## Ir(111) slab with a p(2×2) array of O adatoms in threefold fcc positions (¼ monolayer), surface Ir atom (bonded to 9 Ir, and to F of the adsorbate; 1.3 Å below the adsorbate-free surface's top heavy atom) beside intact adsorbed hexafluorobutadiene, surface coverage 0.98 nm⁻²
r2SCAN ΔSCF on r2SCAN+rVV10 geometries results
remark: its lab check passed, but had no case like this; at best metastable, as a reacted form is lower; a bond of the surface opens
Ir 4f7/2 binding energy (referenced to the Fermi level, calibrated to one measured line): 60.58 eV
binding energy offset of the iridium 4f7/2 photoemission peak from the substrate's own peak: -0.23 eV
initial-state component of the Ir 4f7/2 binding energy shift with respect to the substrate line: -0.19 eV
final-state contribution to the Ir 4f7/2 core-level shift relative to the substrate peak: -0.04 eV